First-principles data

orthorhombic TaRhGe in Pnma
functional: r2SCAN
plasma energy: 1.49 eV
√⟨v_F²⟩: 2.72 ×10⁵ m/s
ρλ: 64.7 ×10⁻¹⁶ Ω m²
minimum plasma energy ħω_p: 1.33 eV
ω_p,max: 1.66 eV
figure of merit ρλ along the optimal transport axis: 54.8 ×10⁻¹⁶ Ω m²

cubic TaWFe4 in F-43m
functional: r2SCAN
average atomic basin volume of tantalum from Bader analysis: 14.2 Å³
average atomic basin volume of tungsten from Bader analysis: 17.6 Å³
average atomic basin volume of iron from Bader analysis: 11.8 Å³

Ni2MnV3(PO4)6 in P1
functional: r²SCAN+U shifted to the HSE06 gap
long-wavelength limit of the optical refractive index n_∞: 1.96
optical dielectric constant: 3.85
refractive index at 589 nm: 1.62
birefringence in the long-wavelength limit: 0.128
optical anisotropy Δn (589 nm): 0.412
direct absorption edge (α = 1 μm⁻¹): 1.61 eV

orthorhombic SrPd2Zn5 in Immm
functional: r2SCAN
ε_2^inter(3 eV): 4.4
ε_2^inter(5 eV): 4.0

monoclinic GaAsO4·H2O in C2/c
functional: r2SCAN
H–O nearest-neighbor distance: 1.01 Å
As–O nearest-neighbor distance: 1.67 Å
Ga–O nearest-neighbor distance: 1.89 Å

ScRhAs in P-62m
functional: r2SCAN
plasma energy: 2.89 eV
√⟨v_F²⟩: 2.89 ×10⁵ m/s
ρλ: 18.6 ×10⁻¹⁶ Ω m²
minimum plasma energy ħω_p: 2.22 eV
ω_p,max: 3.90 eV
figure of merit ρλ along the optimal transport axis: 12.2 ×10⁻¹⁶ Ω m²

orthorhombic MgPtZn2 in Pmmn
functional: r2SCAN
volume: 15 Å³/atom

rhombohedral Tl3Np3PuSe8 in R-3m
functional: r²SCAN+rVV10
saturation magnetisation μ_0M_s: 0.40 T
degree of spin polarisation at the Fermi energy: 100 %